Calculated properties

Ga₆PAs₅ [No. 5], (100) slab, thickness t = 6.0 Å by HSE -> specific surface energy 0.72 J/m²
Pt₄CuAl₃ [No. 69], (100) slab, thickness t = 9.9 Å by r²SCAN -> nearest-neighbor distance averaged over all atoms 2.570 Å, vertical distance between the film's topmost and bottommost nuclei 8.491 Å, minimum nearest-neighbour distance 2.447 Å
CaRh2GeP [I4mm], neutral Ca vacancy, 25-atom cell by OFR2 -> density of electronic states g(E) within roughly 0.4 eV on either side of the Fermi level 0.451 states/eV per atom
copper(II) metavanadate (CuV₂O₆) [No. 2], (110) slab, thickness t = 6.4 Å by GGA-PBEsol -> computed energy gap 0.57 eV